## NbSn2S5Se [P3m1], -0.75% uniaxial strain along [11-20]
HSE06 results
calculated electronic band gap: 0.0 eV

## Au2CuGa [P4/mmm]
PET-OMat-S (machine-learned potential) results
volume: 16 Å³ per atom

## RuPd3 [Pm-3m]
PET-OMat-S (machine-learned potential) results
bulk modulus: 179 GPa

## As2STe2 [R-3m]
rev-vdW-DF2 results
formation energy per atom: -0.1 eV per atom

## Zn8Pb [I4/mmm]
SevenNet-l3i5 (machine-learned potential) results
elastic stiffness c11: 31.72 GPa
elastic stiffness c12: 99.10 GPa
elastic stiffness c13: 51.43 GPa
elastic stiffness c33: 76.26 GPa
elastic stiffness c44: -11.85 GPa

## Mg3Cd3Se4Te2 [P3m1]
r2SCAN results
formation energy per atom: -1.0 eV per atom

## Ca2In3MnS8 [R-3m]
SevenNet-l3i5 (machine-learned potential) results
lowest zone-centre optic mode frequency (negative when imaginary): 47.37 cm^-1

## SnC9Si2 [P-4m2], +1.2% uniaxial strain along [110]
r2SCAN-L results
density of states N(E) averaged over approximately EF ± 0.4 eV: 0.040 states/eV per atom

## Ba4AsTe3 [Pm-3m], on the lattice of Ba4AsSe3
r2SCAN results
density of states N(E) averaged over approximately EF ± 0.2 eV: 0.551 states/eV per atom
isotropic shear modulus μ (Hill approximation): 19.03 GPa
E_VRH: 51.30 GPa
elastic stiffness c11: 131.8 GPa
elastic stiffness c12: 18.39 GPa
elastic stiffness c44: 7.19 GPa

## CoRh2Se4 [C2/m], +1.8% shear strain between [001] and [010]
BEEF-vdW results
density of states N(E) averaged over approximately EF ± 0.2 eV: 0.659 states/eV per atom
spin polarisation of the electronic states near the Fermi level: -17.69 %
highest spin moment of any atom: 0.667 Bohr magnetons

## Ni4CuIn [F-43m]
MACE-MPA-0 (machine-learned potential) results
remark: without LO-TO splitting
ω_max(Γ): 346 cm^-1

## Sc3Pb7 [Cmmm]
r2SCAN results
bulk modulus: 57 GPa

## Mg3Cu4Al [I4/mmm]
HSE06 results
volume: 15 Å³ per atom

## WAlO4 [C2/m], +3% biaxial strain in the (100) plane
GLLB-SC results
remark: doubtful
reciprocal of the direction-averaged inverse hole effective mass: 5.671 m_e

## In5N2PAs2 [Imm2]
HSE06 results
density of states N(E) averaged over approximately EF ± 0.2 eV: 0.015 states/eV per atom

## CsTcCl6 [R-3m]
LDA results
volume: 26 Å³ per atom

## ordered Ta0.5Nb0.5Ir3 [P-6m2], +4.5% biaxial strain in the (0001) plane
LDA results
density of states N(E) averaged over approximately EF ± 0.2 eV: 0.483 states/eV per atom

## Ca2Pt2Al [Immm], -1.5% uniaxial strain along [001]
PBEsol results
volume: 21 Å³ per atom

## CrB-type niobium monoboride, +2.25% biaxial strain in the (001) plane
AM05 results
calculated electronic band gap: 0.0 eV
expt.: unstrained NbB (B_f, Cmcm): band gap 0 eV (a metal, no gap)

## HfTa4W5 [P4/mmm]
PET-OMAD-S (machine-learned potential) results
lowest zone-centre optic mode frequency (negative when imaginary): 37.67 cm^-1

## Y4Au2ZnGa [R-3m]
PBEsol results
bulk modulus: 82 GPa

## Ca4CuO5 [I4/m]
MACE-MPA-0 (machine-learned potential) results
lowest zone-centre optic mode frequency (negative when imaginary): 30.23 cm^-1

## ordered MgSi0.5Ge0.5O3 [P1], -1.5% uniaxial strain along [001]
PBEsol results
remark: doubtful: it relaxed to a cell whose proportions differ from the given one's by over 8%
reciprocal of the direction-averaged inverse hole effective mass: 1.439 m_e
energy relative to the unstrained structure: 0.652 meV per atom
uniaxial stress σ (positive in tension): -1.469 GPa

## NbTaW4CN5 [Pm]
r2SCAN+rVV10 results
volume: 10 Å³ per atom